Computed values

| crystal | system | functional | remark | result |
|---|---|---|---|---|
| OH-terminated amorphous SiO2 (4.1 OH nm⁻²) | etch step (*O)3SiF + SF4(g) → (*O)2SiF2 + *OSF3 (SF4 breaking the Si-O back bond), at the Si that starts bonded to F at 1.58, O at 1.60, O at 1.61 and O at 1.63 Å, whose 1.60 Å bond breaks, 1.45 nm² cell | HSE06-D3(BJ)//r²SCAN+rVV10 | not checked against measurements; one patch of a glass that a learned potential made; one site of one small amorphous model; the reference surface relaxed to a lower form; the surface is metastable, as it has a lower form | energy change on adsorption of the intact reactant (negative if bound) -0.52 eV; reaction energy ΔE_r (product relative to isolated reactants) 0.34 eV |
| β-Si3N4(0001) with 6.0 OH and 6.0 NH per nm² | etch step (*N)2(*NH)Si(OH) + HF(g) → (*N)(*NH)SiF(OH) + *NH (HF breaking the Si-N back bond (to *N), with a neighbouring group of the surface as the proton's relay), 1.50 nm² cell | rev-vdW-DF2//r²SCAN+rVV10 | not checked against measurements; the surface is metastable, as it has a lower form | energy change on adsorption of the intact reactant (negative if bound) -0.54 eV; reaction energy ΔE_r (product relative to isolated reactants) 0.26 eV; reaction energy at the most favourable site found (product relative to separated reactants) -0.20 eV |
| H-Si(111) surface with each top Si atom singly terminated | etch step (*Si)3Si• + CH2F2(g) → (*Si)3SiF + CH2F(g) (the dangling bond taking F from CH2F2), 1.15 nm² cell | r²SCAN+rVV10 | not checked against measurements | energy change on adsorption of the intact reactant (negative if bound) -0.17 eV; net energy change from isolated reactants to isolated products -0.67 eV; energy of the adsorbed products relative to the separated reactants -0.81 eV; E_des of the gaseous product 0.14 eV |
| zinc-blende ZnS(110), with one H2S for each top Zn, a third of them split into SH and H | reaction S-H* + Hf(NMe2)4 → S-Hf(NMe2)3* + HNMe2 (first ligand exchange), 1.22 nm² cell | rev-vdW-DF2//r²SCAN+rVV10 | not checked against measurements; the reference surface relaxed to a lower form | energy of adsorption before reaction, with negative values for bound states -0.75 eV; E(separated products) − E(separated reactants) -1.15 eV; reaction energy for the lowest-energy site found, between separated reactants and separated products -1.27 eV; reaction energy ΔE, separated reactants → adsorbed products (before desorption) -1.66 eV; ΔE_des of the gaseous product 0.51 eV |
| otherwise H-covered Si0.5Ge0.5(001)-2×1, strained to the lattice of Si (−2.0%) | reaction SiH2Cl2(g) → SiH2Cl* + Cl* (dissociative adsorption) at the two atoms of one dimer (bare Si and bare Si), 2.36 nm² cell | RPBE//r²SCAN+rVV10 | not checked against measurements; one random arrangement of the alloy | energy of adsorption before reaction, with negative values for bound states 0.15 eV; ΔE_rxn from the separated reactants to the product -1.57 eV |
| adsorbate-free c(4×4)β GaAs(001) | reaction AsH3(g) → AsH2* + H* (dissociative adsorption) at the two atoms of one dimer (bare As and bare As), the dimer is the middle one of its block, 1.28 nm² cell | HSE06-D3(BJ)//r²SCAN+rVV10 | not checked against measurements | energy of adsorption before reaction, with negative values for bound states -0.43 eV |
| hydroxylated monoclinic ZrO2(-111) with 4.5 bridging OH/nm² | reaction O-Hf(NEtMe)3* + H2O → O-Hf(NEtMe)2(OH)* + HNEtMe (co-reactant's ligand exchange; following O-H* + Hf(NEtMe)4 → O-Hf(NEtMe)3* + HNEtMe; the grafted Hf is bonded to two O of the surface), 1.33 nm² cell | ωB97M-V//r²SCAN+rVV10 | not checked against measurements | energy of adsorption before reaction, with negative values for bound states -1.31 eV; E(separated products) − E(separated reactants) -0.68 eV; reaction energy for the lowest-energy site found, between separated reactants and separated products -0.78 eV; reaction energy ΔE, separated reactants → adsorbed products (before desorption) -0.84 eV; ΔE_des of the gaseous product 0.16 eV |
| otherwise H-covered 4H-SiC(000-1) | reaction C2H2(g) → C2H2* (addition to dangling bonds; one C atom bonds to each site) at two neighbouring top atoms (bare C and bare C), 0.98 nm² cell | r²SCAN+rVV10 | not checked against measurements | energy of adsorption before reaction, with negative values for bound states -0.22 eV; ΔE_rxn from the separated reactants to the product -4.38 eV |
| pristine rutile TiO2(110) | etch step F2(g) → F (on 1 O) + F (on 1 Ti) (F2 breaking its F-F bond), 1.15 nm² cell | rev-vdW-DF2//r²SCAN+rVV10 | not checked against measurements; sensitive to the slab's thickness | energy of adsorption before the reaction step (negative if bound) -0.21 eV; ΔE from the separated reactants to the product -2.50 eV |
| bare amorphous HfO2 | ligand transfer O* + Hacac → O-H* + acac*, which hands acac to a top Hf atom (originally bonded to 5 O), 1.19 nm² cell | rev-vdW-DF2//r²SCAN+rVV10 | not checked against measurements; one patch of a glass that a learned potential made | energy of adsorption before the reaction step (negative if bound) -1.64 eV; ΔE from the separated reactants to the product -2.72 eV |
| clean Al0.5Ga0.5As(110) | reaction PH3(g) → PH2* + H* (dissociative adsorption; PH2 goes to the Ga atom and H to the As atom) at two bonded surface atoms (bare Ga and bare As), 1.36 nm² cell | RPBE//r²SCAN+rVV10 | not checked against measurements; one random arrangement of the alloy | energy of adsorption before reaction, with negative values for bound states -0.20 eV; ΔE_rxn from the separated reactants to the product 0.06 eV |
| beta-ZrF4 (-111) | ligand transfer F* + Hacac → acac* + HF, which hands acac to a top Zr atom (originally bonded to 6 F), 1.80 nm² cell | r²SCAN+rVV10 | not checked against measurements | energy of adsorption before the reaction step (negative if bound) -1.57 eV; energy of reaction between the separated reactants and the separated products -0.40 eV; reaction energy before product desorption, relative to the separated reactants -0.65 eV; energy change on desorption of the gaseous product 0.25 eV |
| clean GaN(000-1)-2×2 with Ga adatoms | reaction SiH4(g) → SiH3* + H* (dissociative adsorption; SiH3 goes to the Ga adatom and H to the N rest atom) at an adatom and the nearest rest atom (bare Ga and bare N), 1.05 nm² cell | RPBE//r²SCAN+rVV10 | not checked against measurements | energy of adsorption before reaction, with negative values for bound states 0.05 eV; ΔE_rxn from the separated reactants to the product -2.61 eV |
| clean InP(110) | reaction Al(CH3)3(g) → Al(CH3)2* + CH3* (dissociative adsorption; Al(CH3)2 goes to the P atom and CH3 to the In atom) at two bonded surface atoms (bare In and bare P), 1.47 nm² cell | rev-vdW-DF2//r²SCAN+rVV10 | not checked against measurements | energy change on reactant adsorption (adsorbed minus separated) -1.23 eV; ΔE_rxn (separated reactants → product) -1.14 eV |
| hydrogen-covered germanium (110) surface | reaction SiHCl3(g) + H* → SiHCl2* + HCl(g) (exchange with a surface group; the two bonds swap partners) at a surface Ge atom, 1.36 nm² cell | r²SCAN+rVV10 | not checked against measurements | energy of adsorption before reaction, with negative values for bound states -0.27 eV; E(separated products) − E(separated reactants) 0.64 eV; reaction energy ΔE, separated reactants → adsorbed products (before desorption) 0.42 eV; ΔE_des of the gaseous product 0.22 eV |